Calculated properties

We ran optB88-vdW//rev-vdW-DF2 on CH3NCCH2 on the Al-terminated (10-11) surface of Ni2Al3 (remark: the same calculation in rev-vdW-DF2 missed its lab check on binding energies) and found that its adsorption Gibbs free energy ΔG_ads(T, p) at T = 200 °C and p = 10 Pa, harmonic approximation is -1.81 eV, its adsorption Gibbs free energy ΔG_ads(T, p) at T = 300 °C and p = 10 Pa, harmonic approximation is -1.52 eV and its adsorption Gibbs free energy ΔG_ads(T, p) at T = 400 °C and p = 10 Pa, harmonic approximation is -1.22 eV. We ran rev-vdW-DF2 on CH3C(CH2)NH2 adsorbed on Al/Cu-terminated η2-CuAl(001) (axes b < c < a) (remark: this method missed its lab check on binding energies) and found that its adsorption Gibbs free energy ΔG_ads(T, p) at T = 200 °C and p = 10 Pa, harmonic approximation is -0.54 eV, its adsorption Gibbs free energy ΔG_ads(T, p) at T = 300 °C and p = 10 Pa, harmonic approximation is -0.24 eV and its adsorption Gibbs free energy ΔG_ads(T, p) at T = 400 °C and p = 10 Pa, harmonic approximation is 0.05 eV. When RuCp2 adsorbed on Al/Ru-terminated RuAl(110) is calculated with rev-vdW-DF2 (remark: this method missed its lab check on binding energies), the adsorption Gibbs free energy ΔG_ads(T, p) at T = 200 °C and p = 10 Pa, harmonic approximation is 0.35 eV, the adsorption Gibbs free energy ΔG_ads(T, p) at T = 300 °C and p = 10 Pa, harmonic approximation is 0.60 eV and the adsorption Gibbs free energy ΔG_ads(T, p) at T = 400 °C and p = 10 Pa, harmonic approximation is 0.85 eV. We ran rev-vdW-DF2 on HF adsorbed on Si-terminated ZrSi2(021) (axes c < a < b) (remark: this method missed its lab check on binding energies) and found that its adsorption Gibbs free energy ΔG_ads(T, p) at T = 200 °C and p = 10 Pa, harmonic approximation is 0.57 eV, its adsorption Gibbs free energy ΔG_ads(T, p) at T = 300 °C and p = 10 Pa, harmonic approximation is 0.78 eV and its adsorption Gibbs free energy ΔG_ads(T, p) at T = 400 °C and p = 10 Pa, harmonic approximation is 1.00 eV.